Ga2Te5 (I4/m), Nb substituting for Ga, Nb doping level: 6.25%; r2SCAN meta-GGA; lattice constant a: 8.146 Å; lattice constant c: 6.947 Å; mean distance from the doped site to its 4 nearest neighbours: 2.747 Å; change in volume per atom: 0.302 %
Co2NiCuAl4 (Pmm2); r2SCAN meta-GGA; lattice constant a: 2.826 Å; lattice constant b: 4.070 Å; lattice constant c: 8.179 Å
Fe4PtNi3 (Pmma); DFT (PBEsol); lattice constant a: 8.251 Å; lattice constant b: 5.054 Å; lattice constant c: 4.402 Å
La2Pt4AlGe3 (P-4m2), Ba substituting for La, 1 in 8; r2SCAN meta-GGA; lattice constant a: 4.371 Å; lattice constant c: 10.24 Å; mean distance from the doped site to its 16 nearest neighbours: 3.382 Å; change in volume per atom: 0.861 %